DFT results

Compound  Symmetry  Functional  Result
La2Pd5Si2  P4/mmm  r²SCAN  interband part of Im ε(ω) at a photon energy of 0.5 eV 52; interband part of Im ε(ω) at a photon energy of 0.75 eV 28; interband part of Im ε(ω) at a photon energy of 1 eV 13; interband part of Im ε(ω) at a photon energy of 1.25 eV 19; interband part of Im ε(ω) at a photon energy of 1.5 eV 34; interband part of Im ε(ω) at a photon energy of 2 eV 22
Ca2ZnSn2  C2/m  r²SCAN  interband part of Im ε(ω) at a photon energy of 3 eV 18; interband part of Im ε(ω) at a photon energy of 5 eV 5.3